First-principles data

We ran r²SCAN on GeNi3Ta2 (P63/mmc, No. 194) and found that its Dsw is 865 meV Å² and its exchange stiffness coefficient is 13 pJ/m.

When S on Bi's site in tetradymite (Bi2Te2S) (R-3m) is calculated with DD-RSH-CAM, the (0/+) CTL above the VBM is 0.20 eV, the (0/+) CTL below the CBM is 0.45 eV, the (−/0) CTL above the VBM is 0.28 eV and the (−/0) CTL below the CBM is 0.37 eV.

When Cu4Ga3La2Pd (P-4m2, No. 115) is calculated with r²SCAN, the elastic anisotropy index Aᵁ is 0.89.

We ran r²SCAN on the 197Au Mössbauer spectrum of Sc2AuSi2 (C2/m) and found that its quadrupolar splitting for Au is 1.61 mm/s, its EFG tensor eigenvalue Vzz for Au is 14.5 ×10²¹ V/m² and its asymmetry parameter of the electric field gradient at Au is 0.51.